When tetragonal GdRuPO [#129] is calculated with DFT (r2SCAN), the density is 7.95 g/cm³, the energy above competing phases is -78 meV/atom, the cohesive energy is 6.33 eV/atom and the states at Fermi level is 0.30 per eV per atom.
When tetragonal LiBaMn3N3 [#129] is calculated with DFT (r2SCAN), the volume is 13 Å³ per atom.
We ran r2SCAN+rVV10 on Hf2NSe2 [P-3m1] and found that its density is 9.40 g/cm³, its energy above competing phases is 158 meV/atom, its cohesive energy is 6.29 eV/atom and its states at Fermi level is 0.23 per eV per atom.
We ran DFT (r2SCAN) on tetragonal NaAgSe [#129] and found that its formation energy is -0.7 eV per atom.
When B2 FeCo [Pm-3m] is calculated with DFT-PBE, the largest atomic moment is 2.81 μB, the magnetisation is 2.29 T, the size of the spin polarisation at Fermi level is 58 % and the lead of parallel spins over the best other order is 153 meV per magnetic atom. As measured, FeCo (Pm-3m) has an ordered moment of 3 μB (CuZn type, for Fe, ordered state) and a saturation magnetisation of 2.433 T (wairauite).
We ran DFT (r2SCAN) on KAgSe [P63/mmc] and found that its density is 4.58 g/cm³, its energy above competing phases is -18 meV/atom and its cohesive energy is 2.90 eV/atom. Experimentally, KAgSe (PbFCl type, P4/nmm) has a density of 4.84 g/cm³ (X-ray density, X-ray diffraction).
We ran DD-r2SCANH with spin-orbit coupling on cubic Sr2BrCl3 [#224] and found that its excess of the least direct gap over the band gap by DD-r2SCANH is 0.00 eV.
We ran DFT-PBE on gamma′-TaCo3 and found that its calculated band gap is 0.0 eV.
When monoclinic CoFeCl6 [#10] is calculated with r2SCAN+rVV10, the volume is 22 Å³ per atom.
When tetragonal Mn6Ru2Au [#139] is calculated with DFT (r2SCAN), the net magnetic moment is 0.0 μB per atom.
We ran DFT (r2SCAN) on monoclinic NaAg4 [#11] and found that its net magnetic moment is 0.0 μB per atom.
We ran r2SCAN+rVV10 on rhombohedral TlPrHgTe3 [#160] and found that its energy above competing phases is 28 meV/atom.